Simulation summary

1. clean strained Si(001)-(2×1), ε_∥ = −3.0%, reaction GeH4(g) → GeH3* + H* (dissociative adsorption) at the two atoms of one dimer (bare Si and bare Si), 2.22 nm² supercell: HSE06-D3(BJ)//r2SCAN+rVV10 (remark: r2SCAN+rVV10 missed its lab check on barriers) activation barrier (from the adsorbed state) 0.41 eV, transition-state energy (relative to the separated reactants) -0.16 eV, reverse barrier 2.26 eV
2. hydroxylated (101) face of α-cristobalite (SiO2) bearing 4.9 Q³ silanols per nm², etch step (*O)SiF3 + HBr(g) → *OH + SiBrF3(g) (HBr breaking the last Si-O back bond; once the site has reacted with 2 HF), cell area 1.63 nm²: HSE06-D3(BJ)//r2SCAN+rVV10 (remark: r2SCAN+rVV10 missed its lab check on barriers; a higher saddle may lie on the way; the saddle covers only a later part of the step) activation barrier (from the start of the path) 1.33 eV, transition-state energy (relative to the separated reactants) 0.94 eV, overall barrier (largest rise from any state to a later one, desorption included) 1.33 eV